{"formula": "GdNaSe2", "sg": "R-3m", "case": "(11-20) face, 4.1 Å film", "xc": "PBEsol+D3(BJ)+U+SOC", "ionization potential [eV]": 5.39}